Task: estimate the transition-state theory on HSE06-D3(BJ)//r2SCAN+rVV10 result for the reaction F* + SiMe3(NMe2) → NMe2* + SiMe3F (SiMe3(NMe2) = (dimethylamino)trimethylsilane) on amorphous SiO2 bearing 4.1 fluorine atoms per square nanometer (10 Pa gas pressure, 1.45 nm² cell) (remark: r2SCAN+rVV10 missed its lab check on sticking probabilities; one patch of a glass that a learned potential made; the slab has a lower form; with estimated vibrations).
Answer: log10(net TOF / s⁻¹) at 150 °C, without competing reactions -10.4, log10(net TOF / s⁻¹) at 250 °C, without competing reactions -9.1, log10(net TOF / s⁻¹) at 350 °C, without competing reactions -8.2 and log10(net TOF / s⁻¹) at 450 °C, without competing reactions -7.5